formula	symmetry	case	method	work function Φ [eV]
Sc2Ta2C3	C2/m	(31-1) surface	r2SCAN meta-GGA	3.7
Fe3GaSi2 (iron gallium silicide)	P6/mmm	(30-31) surface	r2SCAN meta-GGA	4.5